crystal, space group, case, functional, remark, A_iso(⁷⁵As) [MHz], "b(⁷⁵As) (anisotropic hf term, A∥ = a + 2b) [MHz]"
zinc-blende GaAs, F-43m, "Ag on Ga's site, charge -1, spin 1/2, about C1 symmetry, nucleus: As with 3 Ga at 2.40 to 2.43 Å and 1 Ag at 2.51 Å, 4.09 Å from the atom with the most spin", PBEsol on HSE06 geometries, sensitive to the k-mesh; the isotropic part lacks core polarization; in a test radical the isotropic part was over 25% off the all-electron value, 16.8, 17.6